r²SCAN predicts that a Si dangling bond (backed by three Si, a centre of the Pb family) near the interface of SiO2 on Si(001) (model 2) (1.3 Å into the Si from interface 2) (remark: one site in one model; one charge is only metastable; the same calculation in HSE06 failed its lab check) has an ε(+1/0) − E_VBM, Si of -0.39 eV.

HSE06 gives H interstitial near the interfaces of HfO2 on SiO2 on Si(110) (0.1 Å into the amorphous SiO2 from interface 3, the second interface of SiO2 with HfO2, bonded to 1 O at charge +1, bonded to 2 Hf at charge -1) (remark: one site in one model; one charge is only metastable; this method missed its lab check) an ε(+1/0) − E_VBM, Si of 2.44 eV, a CTL (+1/0) depth below the Si CBM of -1.32 eV, a +1/0 CTL referenced to the VBM of amorphous HfO2 of 5.03 eV, a CTL (+1/0) depth below the a-HfO2 CBM of 0.53 eV, a +1/0 CTL referenced to the VBM of amorphous SiO2 of 5.69 eV and a CTL (+1/0) depth below the a-SiO2 CBM of 1.78 eV.